DFT results

* Sr12Ga8Al6O32Te in I-4: r2SCAN average volume per atom 16.6 Å³/atom